Relaxed structures from a DFT study of CHCO adsorbed on Al/Ru-terminated RuAl(110)

They can include metastable forms and reference structures, such as a clean host or a free molecule. Learned potentials proposed many of the starting structures, and made any amorphous part.

A slab (Al32C2HORu32), relaxed in rev-vdW-DF2 with the first 32 atoms held:
68
Lattice="10.3674 0 0 -3.4558 9.7744 0 0 0 22.5" pbc="T T F"
Ru 0.864 1.222 6
Al 3.456 1.222 6
Ru 6.048 1.222 6
Al 8.639 1.222 6
Al 0 3.665 6
Ru 2.592 3.665 6
Al 5.184 3.665 6
Ru 7.776 3.665 6
Ru -0.864 6.109 6
Al 1.728 6.109 6
Ru 4.32 6.109 6
Al 6.912 6.109 6
Al -1.728 8.553 6
Ru 0.864 8.553 6
Al 3.456 8.553 6
Ru 6.048 8.553 6
Al 0 0 8.116
Ru 2.592 0 8.116
Al 5.184 0 8.116
Ru 7.776 0 8.116
Ru -0.864 2.444 8.116
Al 1.728 2.444 8.116
Ru 4.32 2.444 8.116
Al 6.912 2.444 8.116
Al -1.728 4.887 8.116
Ru 0.864 4.887 8.116
Al 3.456 4.887 8.116
Ru 6.048 4.887 8.116
Ru -2.592 7.331 8.116
Al 0 7.331 8.116
Ru 2.592 7.331 8.116
Al 5.184 7.331 8.116
Ru 0.862 1.211 10.218
Al 3.465 1.218 10.17
Ru 6.048 1.228 10.203
Al 8.63 1.228 10.205
Al -0.007 3.662 10.204
Ru 2.587 3.66 10.207
Al 5.178 3.669 10.231
Ru 7.77 3.663 10.203
Al 1.743 6.098 10.198
Ru 4.323 6.116 10.207
Al 6.917 6.102 10.171
Al -1.72 8.548 10.233
Al 3.457 8.561 10.204
Ru 6.058 8.558 10.218
Ru -0.85 6.127 10.259
Ru 0.852 8.533 10.259
Ru 7.735 0.044 12.3
Al 10.276 0.066 12.311
Ru 4.275 2.351 12.291
Ru 9.448 2.468 12.3
Ru 0.946 4.823 12.283
Al -1.676 4.887 12.32
Ru 6.119 4.96 12.292
Ru 2.68 7.275 12.282
Al 1.746 9.725 12.321
Ru 2.565 0.029 12.38
Al 1.677 2.427 12.355
Al 6.846 2.489 12.35
Al 3.548 4.822 12.359
Al 0.167 7.214 12.437
Ru 7.739 7.348 12.38
Al 5.183 7.384 12.356
C -1.233 8.205 13.683
C -2.364 9.004 13.83
O -0.301 7.543 14.314
H -2.809 9.318 14.781

A slab (Al32C2HORu32), relaxed in rev-vdW-DF2 with the first 32 atoms held:
68
Lattice="10.3674 0 0 -3.4558 9.7744 0 0 0 22.5" pbc="T T F"
Ru 0.864 1.222 6
Al 3.456 1.222 6
Ru 6.048 1.222 6
Al 8.639 1.222 6
Al 0 3.665 6
Ru 2.592 3.665 6
Al 5.184 3.665 6
Ru 7.776 3.665 6
Ru -0.864 6.109 6
Al 1.728 6.109 6
Ru 4.32 6.109 6
Al 6.912 6.109 6
Al -1.728 8.553 6
Ru 0.864 8.553 6
Al 3.456 8.553 6
Ru 6.048 8.553 6
Al 0 0 8.116
Ru 2.592 0 8.116
Al 5.184 0 8.116
Ru 7.776 0 8.116
Ru -0.864 2.444 8.116
Al 1.728 2.444 8.116
Ru 4.32 2.444 8.116
Al 6.912 2.444 8.116
Al -1.728 4.887 8.116
Ru 0.864 4.887 8.116
Al 3.456 4.887 8.116
Ru 6.048 4.887 8.116
Ru -2.592 7.331 8.116
Al 0 7.331 8.116
Ru 2.592 7.331 8.116
Al 5.184 7.331 8.116
Ru 0.879 1.218 10.223
Ru 6.046 1.223 10.228
Al 8.643 1.233 10.216
Al -0.016 3.666 10.198
Ru 2.58 3.671 10.217
Al 5.176 3.664 10.185
Ru 7.767 3.674 10.206
Ru -0.863 6.107 10.208
Al 1.731 6.12 10.218
Ru 4.325 6.106 10.21
Al 6.913 6.118 10.227
Al -1.74 8.543 10.18
Al 3.457 8.543 10.198
Ru 0.855 8.56 10.211
Ru 6.043 8.564 10.214
Al 3.459 1.222 10.253
Ru -0.869 2.491 12.301
Al 1.7 2.478 12.292
Ru 6.016 4.814 12.288
Ru 0.824 4.882 12.291
Al 3.418 4.896 12.343
Al 8.585 4.933 12.343
Al 0.053 7.326 12.348
Ru 2.63 7.339 12.305
Ru -2.533 7.397 12.303
Al 1.766 9.74 12.289
Ru 4.345 9.725 12.289
Al 10.348 0.043 12.353
Ru 4.353 2.423 12.439
Al 6.956 2.4 12.352
Al 5.247 7.274 12.351
Ru -0.882 9.742 12.405
C 2.862 1.489 13.806
C 4.222 1.514 14.27
H 2.135 1.889 14.537
O 4.897 1.323 15.246
